AcHgIO6 (space group P312), +1.5% isotropic strain within the (0001) plane | PBEsol (remark: without LO-TO splitting) | top zone-centre optical mode 676 1/cm
rock-salt magnesium selenide, under an applied pressure of 3 GPa | PBEsol | average volume per atom 19 A^3/atom
AuBi2Ga (space group R3m) | SevenNet-l3i5 (machine-learned potential) | polycrystalline shear modulus in the Voigt-Reuss-Hill approximation 4.12 GPa | modulus of elasticity (Hill average) 11.97 GPa | elastic modulus C11 45.06 GPa | elastic modulus C12 35.20 GPa | elastic modulus C13 41.77 GPa | elastic modulus C33 56.46 GPa
AcAgHP (space group P4/nmm) | HSE06 | ΔHf -0.8 eV atom⁻¹